Computed values

intermetallic PtIr2 (P-3m1, #164) by HSE → near-Fermi-level density of states (DOS, window half-width ≈ 0.2 eV) 0.820 states/eV per atom, avg. Fermi velocity v_F 6.471 10⁵ m/s
B2 InRh, biaxially strained by +1.6% in the (110) plane, cell otherwise fixed by GGA-PBEsol → computed E_g 0.00 eV
Pb3Bi2S6 (lead bismuth sulfide) (R-3m, #166) by r2SCAN+rVV10 (remark: without LO-TO splitting) → highest phonon wavenumber at q = 0 (without LO–TO splitting) 252 cm⁻¹
CaZr2SO8 (Cmmm) by GGA-PBEsol → harmonic mean of the directional hole effective masses 2.855 m0, Hill-averaged shear modulus G_H 91.23 GPa, E_VRH 236.9 GPa, polycrystalline Poisson's ratio ν (Hill average) 0.298, isotropic aggregate V_P 8.248 km s⁻¹
ScKC2O6 (R-3, #148) by SevenNet-0 (machine-learned potential) → Hill-averaged shear modulus G_H 20.67 GPa, E_VRH 53.21 GPa, C11 114.0 GPa, C12 28.24 GPa, C13 26.19 GPa, C33 38.59 GPa
GaPOSeS2 (P1) by r²SCAN → Γ-point frequency of the computational cell's topmost phonon branch 972.3 cm⁻¹, mixing energy relative to GaPOS3 and GaPOSe3 in the P1 structure 0.684 meV per atom
CaSb2SnO6 (R3, #146) by r2SCANh → computed E_g (direct) 4.310 eV
intermetallic HfZnGa2 (C2/m, #12) by PET-OMat-S (machine-learned potential) → volume 16.7 Å³ per atom
Y2SnN (yttrium tin nitride) (R-3m, #166) by GGA-PBEsol → electrical resistivity at 300 K 22.2 μΩ·cm
SnGaIO6 (P312, #149) by SevenNet-l3i5 (machine-learned potential) → ΔE_f -0.96 eV per atom
AuGeBi (P3m1, #156) by HSE (remark: without LO-TO splitting) → highest phonon wavenumber at q = 0 (without LO–TO splitting) 155 cm⁻¹
intermetallic Sc4TiVNi6 (C2/m, #12) by r2SCAN+rVV10 → volume 14.6 Å³ per atom